formula; space group; case; functional; remark; result
boron-doped GaN, hexagonal BN-like polymorph with planarity enforced, 4.17% cation-site doping; -; +3% biaxial strain relative to the wurtzite phase's (0001) plane, one Ga46B2N48 SQS cell; r2SCAN+rVV10; not checked against measurements; energy difference from the wurtzite film, E − E_film(wurtzite) 419.2 meV per formula unit
gas-phase dissociative electron attachment e⁻ + SnCl2(NMe2)2 → SnCl2(NMe2) + NMe2⁻; -; -; PBE0-D3(BJ)//ωB97X-D3(BJ); not checked against measurements; 0 K thermochemical threshold energy 1.55 eV
a-InGaZnO4; -; "O atom (bonded to 3 In and 1 Ga; 3.15 Å from the defect) at an O vacancy holding two H (charge 0; as two H on metals; the missing O was bonded to 1 In and 2 Ga; nearest metals Ga at 2.0 Å, Ga at 2.0 Å, In at 2.4 Å, Zn at 2.9 Å and Zn at 3.0 Å)"; LAK on r2SCAN geometries; "such values missed their lab check; a learned potential made the glass"; ¹⁷O quadrupolar coupling constant C_Q 2.44 MHz
gas-phase dissociative electron attachment e⁻ + GaMe(NMe2)2 → GaMe(NMe2) + NMe2⁻; -; -; B2GP-PLYP-D3(BJ)//ωB97X-D3(BJ); not checked against measurements; 0 K thermochemical threshold energy 2.78 eV
free-standing monolayer WSi2N4; -; -; r2SCAN+rVV10 + spin-orbit coupling; such values missed their lab check; valence band maximum vs. vacuum -5.22 eV
hydroxylated anatase TiO2(001), with 4.7 terminal OH per nm²; -; "reaction O-Ti(OiPr)3* + O3 → O-Ti(OiPr)2(OCMe2-OOOH)* (oxidant's insertion; following O-H* + Ti(OiPr)4 → O-Ti(OiPr)3* + iPrOH; the grafted Ti is bonded to one O and one OH of the surface), 1.28 nm² cell"; r2SCAN+rVV10; -; "C-O internuclear distance across the new bond in the optimized product structure 1.43 Å; H-O internuclear distance across the new bond in the optimized product structure 0.99 Å"
H2O2-induced oxidation in water of the Ge–Si linkage in a Ge(SiH3)3–SiH3 cluster representing SiGe; -; microsolvated by 3 additional waters, 1 mol/L etchant, concerted oxidation; ωB97M-V/SMD//B3LYP-D4; "this method missed its lab check; ωB97M-V's barriers for Ge and SiGe are far above those from measured etch rates"; "gas-phase electronic component of the free-energy barrier at 25 °C 76.3 kJ mol⁻¹; solvation contribution to the Gibbs free energy of activation (implicit solvent, 25 °C) -7.2 kJ mol⁻¹; contribution of the zero-point energy change to the free energy of activation at 25 °C -0.4 kJ mol⁻¹; thermal contribution to the activation enthalpy (excluding zero-point energy) at 25 °C -0.1 kJ mol⁻¹; entropic contribution (−TΔS‡) to the Gibbs free energy of activation at 25 °C 53.6 kJ mol⁻¹"
isolated neutral Cl–Xe atom pair; -; lowest state found, E(AB) − E(A) − E(B); scalar-relativistic Hartree-Fock; not checked against measurements; "V(r = 2 Å) 5.559 eV; V(r = 2.2 Å) 2.941 eV; V(r = 2.4 Å) 1.605 eV; V(r = 2.6 Å) 0.904 eV; V(r = 2.8 Å) 0.513 eV"
Ru (0001), bare; -; "reaction Ru(dmpd)2 → C14H21Ru* + H* (by C-H scission; Ru(dmpd)2 = bis(2,4-dimethylpentadienyl)ruthenium), supercell area of 1.01 nm²"; RPBE//r2SCAN+rVV10; not checked against measurements; ΔEr for forming the adsorbed products from the non-interacting reactants, with the surface annealed -0.18 eV
dehydrated amorphous SiO2 surface exposing strained silicon atoms and bearing 1.4 free OH groups per square nanometer; -; "O atom (in C4H10O3P; bonded to P, and to Si of the surface) of reacted BuPO3H2 (split into C4H10O3P (on Si) and H (on O)), surface coverage 0.69 nm⁻²"; PBEsol ΔSCF on r2SCAN+rVV10 geometries; "its lab check passed, but had no case like this; one small patch, and a learned potential made the glass; the surface is metastable, as it has a lower form; other products may be lower"; "O 1s XPS peak position on a binding-energy scale zeroed at the adsorbate-free surface's vacuum level and calibrated with one measured line 538.84 eV; EB(O 1s) − EB(substrate O 1s) 0.66 eV"
amorphous HfO2 with 6.7 OH per nm²; -; "reaction HfCl4 → HfCl3* + Cl* at a full inhibitor layer of iodoethane (bound by EtI → C2H5* + I*; 1.7 per nm²), 1.19 nm² cell, gas at 10 Pa"; transition-state theory on optB88-vdW//r2SCAN+rVV10; "not checked against measurements; one patch of a glass that a learned potential made; with estimated vibrations"; common logarithm of the forward reaction rate coefficient (per second, from the adsorbed state) at 250 °C 2.2
hexagonal lanthana; P-3m1; lanthanum vacancy (V_{La}), charge 0, spin 1/2, about C1 symmetry, nucleus: O with 1 O at 1.33 Å and 2 La at 2.63 to 2.84 Å, part of the defect and with the most spin; DD-PBE0 on HSE06 geometries; "a lower, rearranged state exists; the state is in doubt"; "¹⁷O A_iso -39.7 MHz; ¹⁷O anisotropic HFCC A_aniso (A∥ = A_iso + 2A_aniso) -97.0 MHz; ¹⁷O quadrupolar coupling constant CQ 16.9 MHz; spin density integrated over the atom's Voronoi cell 0.566 electrons"
gaseous Si(NMe2)4; -; name: tetrakis(dimethylamino)silane; binary-encounter-Bethe (BEB) theory on Hartree-Fock orbitals with an ωB97M-V threshold; not checked against measurements; "⟨σ_ion v⟩ for Maxwellian electrons at kT_e = 2 eV 9.7e-16 m³/s; ⟨σ_ion v⟩ for Maxwellian electrons at kT_e = 3 eV 6.7e-15 m³/s; ⟨σ_ion v⟩ for Maxwellian electrons at kT_e = 5 eV 4.1e-14 m³/s; ⟨σ_ion v⟩ for Maxwellian electrons at kT_e = 10 eV 2.2e-13 m³/s"
yttrium tritelluride; Cmcm; r2SCAN cell and atomic positions, with b > c > a; r2SCAN; without dispersion, so weakly bound layers or chains may lie too far apart; "ρλ along the a axis at constant λ 14.1 ×10⁻¹⁶ Ω m²; ρλ along the b axis at constant λ 3440 ×10⁻¹⁶ Ω m²; ρ₀λ product along c (constant mean free path approximation) 14.1 ×10⁻¹⁶ Ω m²; ρλ product (constant mean free path, from the direction-averaged conductivity) 21.2 ×10⁻¹⁶ Ω m²"
scission of surface-bound CH3NCH into surface-bound CH3 and HCN on the Si/Ti termination of Ti5Si3(0001); -; -; optB88-vdW//rev-vdW-DF2; "not checked against measurements; the program warned about an electronic state; its magnetic state may differ from rev-vdW-DF2's"; reaction energy with each species adsorbed separately -1.74 eV
fragmentation of gaseous Co(SiCl3)(CO)3 into Co(CO)3 and SiCl3⁻ upon electron capture; -; -; r2SCAN-D4//ωB97X-D3(BJ); "not checked against measurements; the double hybrid and the other functionals disagree"; 0 K thermochemical threshold energy -0.27 eV
two-quintuple-layer α-In2Se3 slab (tetrahedral sides away from the van der Waals gap) during interlayer slip from AbBcA-BaCcB to AbBcA-CbAaC; -; out-of-plane pressure of 4 GPa, stacking labeled bottom to top, anions in uppercase; HSE06-D3(BJ) on r2SCAN+rVV10 geometries; "not checked against measurements; a layer's own planes slip at some shifts, so it may keep its form only by symmetry"; "change in electrostatic potential difference across the slab (vacuum above minus vacuum below) -80.2 mV; switchable 2D polarisation (half the magnitude of the change in vertical dipole per unit area) 0.355 pC/m"
the reaction SiH* → H* + Si* on Si-terminated PtSi(011) (axes b < a < c); -; -; harmonic transition-state theory on r2SCAN+rVV10//rev-vdW-DF2; the same calculation in rev-vdW-DF2 missed its lab check on barriers; "log10 kf(200 °C) in s⁻¹ 8.5; log10 kf(300 °C) in s⁻¹ 9.4; log10 kf(400 °C) in s⁻¹ 9.9; log10 of the reverse rate constant in s⁻¹ at 300 °C, per site at unit coverages 4.5"
wurtzite ZnO alloyed with Ca at 4.17% of the cation sites; -; zero pressure, single Zn46Ca2O48 SQS realization, uniform (no nucleation or domain walls) switching through the layered hexagonal structure; LDA; not checked against measurements; "polarisation switching barrier 114.9 meV per formula unit; total energy change on polarization reversal with the dopant configuration frozen 0.0 meV per formula unit; ferroelectric polarization Ps along c, half of the total reversal 2P_s 86.4 μC/cm2"
Al_5 on clean distorted-cubic TaN(100); -; most stable cluster geometry obtained, surface reaction not included; PBEsol; "the same calculation in r2SCAN+rVV10 missed its lab check; a larger cell may hold a lower, longer shape; a soft, vacancy-free slab, unlike the real crystal"; "energy gain per atom on clustering of isolated adatoms (positive if clustering is favorable) 0.25 eV; single-atom removal energy, referenced to an isolated adatom on the surface 0.26 eV; energy per atom relative to the bulk metal 0.19 eV; E_bind per atom, free-atom reference (positive = stable) 3.62 eV; binding energy relative to separate adsorbed clusters of 3 and 2 atoms (positive if bound) 0.07 eV"
non-crystalline In–Ga–Zn oxide with [In]:[Ga]:[Zn] = 2:2:1; -; O atom (bonded to 2 In, 1 Ga and 1 Zn at 1.90 to 2.36 Å), quenched structure 3, no defects; r2SCAN; "such values missed their lab check; a learned potential made the glass"; "¹⁷O quadrupolar coupling constant C_Q -1.63 MHz; electric-field-gradient (EFG) asymmetry η 0.87"
amorphous In-Ga oxide (In:Ga = 3:1); -; "H atom (of a hydroxyl; nearest O at 0.994 and 1.68 Å; its O has In at 2.18 Å (which has 6 O), In at 2.23 Å (6 O), In at 2.30 Å (5 O)) at interstitial H (charge -1; as a hydroxyl; nearest metals In at 2.7 Å, In at 2.7 Å, In at 2.7 Å, In at 2.8 Å and In at 2.9 Å)"; HSE06 on r2SCAN geometries; "such values missed their lab check, which had only other elements; a learned potential made the glass; it may ionize in a larger cell; metals trap two of the electrons, and in HSE06 such forms are almost never as stable as charge +1"; "²H NMR quadrupolar coupling parameter C_Q 0.205 MHz; electric-field-gradient (EFG) asymmetry η 0.04"
W (110), bare; -; "reaction [C5H4N]* + Hf(NEtMe)4 → NEtMe* + [C5H4N]Hf(NEtMe)3* (Hf(NEtMe)4 = tetrakis(ethylmethylamido)hafnium) at a full inhibitor layer of pyridine (bound by pyridine → C5H4N* + ½ H2; 4.7 per nm²), less one molecule per cell,, supercell area of 1.48 nm²"; rev-vdW-DF2//r2SCAN+rVV10; "not checked against measurements; from a constrained structure, not a true saddle"; "ΔE‡ relative to the separated reactants 1.88 eV; activation barrier from the adsorbed state 2.81 eV"
bare (111)-oriented copper surface; -; "surface Cu atom (bonded to 9 Cu, and to C of the adsorbate; 0.1 Å above the adsorbate-free surface's top heavy atom; one of 2 alike) beside reacted MgCp2 (split into C5H5Mg (on Cu) and C5H5 (on Cu)), surface coverage 1.14 nm⁻²"; r2SCAN on r2SCAN+rVV10 geometries; other products may be lower; "ground-state q_Bader(Cu) 0.12 e; final-state Bader charge of Cu, including the core-hole charge 0.61 e"